Computed values

[r2SCAN+rVV10] TlAl3(BO3)4 (space group R32), (10-11) surface: semilocal IP = 8.01 eV, E_vac − E_CBM (semilocal DFT) = 5.90 eV
[DFT-r2SCAN] MgZnO2 (space group P4/nmm): E_form = -2.25 eV per atom
[RPBE] CaIrSn2 (space group Cmcm), (010) surface plane, slab: large: RPBE E_ad(HCOO) = -2.76 eV
[DFT-r2SCAN] K2Hf2O5 (space group C2/m): theoretical minimum direct band gap = 4.20 eV